DFT results

When Y3BiO4Se2 [#38] is calculated with PBEsol, the bulk modulus is 88 GPa. When RuCoNi [#25] is calculated with MACE-MPA-0 (machine-learned potential), the bulk modulus is 227 GPa. When SrIn2P2 [#12] is calculated with PBEsol, the bulk modulus is 56 GPa. We ran PET-OMat-S (machine-learned potential) on Co3NiCu3 [#107] and found that its bulk modulus is 168 GPa. We ran MACE-MPA-0 (machine-learned potential) on NbVO5 [#11] and found that its bulk modulus is 87 GPa. When Fe2PtNi [R-3m] is calculated with EAM (force field), the bulk modulus is 159 GPa. We ran PBEsol on CsKRb2Ca4As4 [I4mm] and found that its bulk modulus is 23 GPa. We ran r2SCAN on ordered W0.25Mo0.75P1.5As0.5 [#8] and found that its bulk modulus is 177 GPa. When W3Se5S [Cm] is calculated with MACE-MPA-0+D3(BJ) (machine-learned potential), the bulk modulus is 67 GPa. We ran MACE-MPA-0 (machine-learned potential) on ordered ZnS0.2Te0.8 [#44] and found that its bulk modulus is 46 GPa. We ran PBEsol on In3Al3As2Sb4 [#8] and found that its bulk modulus is 51 GPa. We ran PBEsol on TaNb2Ge6 [#21] and found that its bulk modulus is 161 GPa. We ran PET-OMat-S (machine-learned potential) on MnRuCoGa [F-43m] and found that its bulk modulus is 210 GPa. We ran PBEsol on Zr2MoGe2 [#127] and found that its bulk modulus is 166 GPa. We ran PBEsol on CuPtF6 [R-3] and found that its bulk modulus is 38 GPa. When Ba2Bi2O2Te3 [C2/m] is calculated with SevenNet-0 (machine-learned potential), the bulk modulus is 26 GPa. We ran PBEsol on Ni4AgPdSn8 [#12] and found that its bulk modulus is 105 GPa. We ran PET-OMat-S (machine-learned potential) on Fe4CoIr7 [#65] (remark: not the ground state) and found that its bulk modulus is 154 GPa. When Co3Ni2Ag [P-6m2] is calculated with r2SCAN, the bulk modulus is 184 GPa. We ran PBEsol on Sc3RhGa2 [#123] and found that its bulk modulus is 103 GPa. We ran PET-OMat-S (machine-learned potential) on La4Co2Si3Ge [Cm] and found that its bulk modulus is 75 GPa. We ran PBEsol on BaSr2Ag6 [#191] and found that its bulk modulus is 42 GPa. We ran PBEsol on Ca6CuPd2Au3 [Cmmm] and found that its bulk modulus is 56 GPa. When YZrHCl [#160] is calculated with PET-MAD-S 1.6 (machine-learned potential), the bulk modulus is 66 GPa. We ran r2SCAN on Cs2CaZn2S4 [#12] and found that its bulk modulus is 32 GPa. We ran PET-OMAD-S (machine-learned potential) on ordered MgAl1.5Ga0.5GeN4 [#8] and found that its bulk modulus is 162 GPa. We ran PET-OMat-S (machine-learned potential) on TaNb3C5 [#8] and found that its bulk modulus is 237 GPa. When MgYScPd3 [I4/mmm] is calculated with MACE-MPA-0 (machine-learned potential), the bulk modulus is 89 GPa. When TaW2Mo2 [#166] is calculated with EAM (force field), the bulk modulus is 264 GPa. When NbMoW2 [Imm2] is calculated with MACE-MPA-0 (machine-learned potential), the bulk modulus is 313 GPa. We ran PET-MAD-S 1.6 (machine-learned potential) on Y2Sc3In2N7 [I4mm] and found that its bulk modulus is 165 GPa. When Lu2Ge2O7 [#12] is calculated with r2SCAN, the bulk modulus is 138 GPa.